According to HSE06, cubic AlCo$_{7}$ (Fm$\bar{3}$m) (+1.5% uniaxial strain along [001]) has a net spin moment of 1.42 μ_B/atom. At the PBEsol+SOC level, Sc2LaCu (P4mm) shows a net spin moment of 0.00 μ_B/atom. According to r2SCAN, tetragonal AlCo$_{2}$IrPt$_{2}$ (P4mm) has a net spin moment of 0.70 μ_B/atom. According to r2SCAN, orthorhombic IrO$_{4}$Pd (Cmmm) (+1.5% biaxial strain in the (001) plane) has a net spin moment of 0.21 μ_B/atom. According to HSE06, rhombohedral Br$_{6}$Cu$_{2}$Ru (R$\bar{3}$) has a net spin moment of 0.22 μ_B/atom. According to HISS, Ba2HfMnO6 (Fm-3m) (remark: not the ground state) has a net spin moment of 0.30 μ_B/atom. At the sX-LDA level, Ba2ErBiO6 (Fm-3m) (remark: doubtful: the run may have ended in a false, metastable or unconverged electronic or spin state) shows a net spin moment of 0.31 μ_B/atom. At the MS-B86bl level, orthorhombic Co$_{2}$Gd$_{2}$Mn (Immm) shows a net spin moment of 2.13 μ_B/atom. According to LDA, MoRuIrO6 (P3m1) has a net spin moment of 0.20 μ_B/atom. According to PBEsol, monoclinic Sb$_{4}$V (C2/c) has a net spin moment of 0.14 μ_B/atom. According to LDA (VWN), cubic AgAuNi$_{2}$ (Fm$\bar{3}$m) has a net spin moment of 0.09 μ_B/atom. At the r2SCAN level, FeIn (Cmmm) shows a net spin moment of 1.20 μ_B/atom. At the r2SCAN level, La5YMo2O12 (P1) (remark: not the ground state) shows a net spin moment of 0.30 μ_B/atom. At the HISS level, tetragonal BaBi$_{2}$Mn$_{2}$ (I4/mmm) (at 1.5 GPa) shows a net spin moment of 0.00 μ_B/atom. At the LDA+U level, hexagonal O$_{3}$V (P6$_{3}$22) (remark: doubtful: the run may have ended in a false, metastable or unconverged electronic or spin state) shows a net spin moment of 0.00 μ_B/atom. According to HSE06, MnAg2 (P4/nmm) (on the lattice of TiAg2) has a net spin moment of 1.47 μ_B/atom. According to optB88-vdW, rhombohedral F$_{6}$Li$_{2}$MoNa (R$\bar{3}$) (-3% uniaxial strain along [0001]) has a net spin moment of 0.30 μ_B/atom. At the r2SCAN level, Fe3Co2Ni (P2/m) (remark: doubtful: it relaxed to a cell whose proportions differ from the given one's by over 8%) shows a net spin moment of 2.23 μ_B/atom. At the MS-PBEl level, RbCrS2 (R3m) (-2% biaxial strain in the (10-10) plane) shows a net spin moment of 0.75 μ_B/atom. According to PBE0, monoclinic CuF$_{4}$Mg (P2$_{1}$/c) has a net spin moment of 0.17 μ_B/atom. At the PBEsol level, rhombohedral MnO$_{3}$Si (R$\bar{3}$) (+0.8% biaxial strain in the (0001) plane) shows a net spin moment of 0.00 μ_B/atom. At the PBEsol level, orthorhombic CrHf$_{2}$N$_{2}$Zr (Amm2) shows a net spin moment of 0.13 μ_B/atom. According to HSE06, hexagonal Co$_{3}$N (P6$_{3}$22) has a net spin moment of 1.51 μ_B/atom. According to LDA, tetragonal GaMnSn (I4mm) (+1.5% biaxial strain in the (001) plane) has a net spin moment of 0.00 μ_B/atom. According to r2SCAN, rhombohedral F$_{6}$InNi (R$\bar{3}$) (+3% uniaxial strain along [0001], other dimensions held) has a net spin moment of 0.38 μ_B/atom. At the r2SCAN level, tetragonal Fe$_{2}$Ga$_{2}$La (I4/mmm) shows a net spin moment of 0.98 μ_B/atom. At the r2SCAN level, trigonal Cr$_{2}$Fe (P$\bar{3}$m1) (at 2.5 GPa) (remark: doubtful) shows a net spin moment of 0.60 μ_B/atom. According to WC, cubic AlCr$_{3}$ (Fm$\bar{3}$m) (on the lattice of Co3Al) (remark: doubtful) has a net spin moment of 0.65 μ_B/atom. According to HSE06, corundum O$_{3}$V$_{2}$ (R$\bar{3}$c) (-3% biaxial strain in the (10-10) plane, other dimensions held) has a net spin moment of 0.80 μ_B/atom. At the PBEsol+SOC level, cubic AlFeO$_{2}$Sr$_{6}$ (Fm$\bar{3}$m) shows a net spin moment of 0.18 μ_B/atom. According to PBEsol, orthorhombic CrCu$_{5}$ (Cmmm) (remark: not the ground state) has a net spin moment of 0.61 μ_B/atom. According to r2SCAN, rhombohedral CsF$_{6}$Os (R$\bar{3}$) has a net spin moment of 0.38 μ_B/atom.